Simulation summary

Within ωB97M-V/SMD//B3LYP-D4 with no outer waters, [Co(C3H3N2)(H2O)5]²⁺(aq) (octahedral, quintet, ligand bound by 1 ring N; ligand, in any protonation state: imidazole) (remark: a ligand is largely a radical, so the oxidation state is only formal) is found to have a Wiberg bond index (WBI) for Co–N(ligand ring) of 0.21, a smallest Wiberg bond order among the Co–OH2 bonds of 0.15 and a Co–H₂O Wiberg bond order (highest value) of 0.16.
Within ωB97M-V/SMD//B3LYP-D4 with no outer waters, [Co(C2H4N4)(H2O)5]²⁺(aq) (octahedral, quartet, ligand bound by 1 ring N, protonated at ring N; ligand, in any protonation state: 3-amino-1,2,4-triazole) is found to have a Wiberg bond index (WBI) for Co–N(ligand ring) of 0.23, a smallest Wiberg bond order among the Co–OH2 bonds of 0.14 and a Co–H₂O Wiberg bond order (highest value) of 0.16.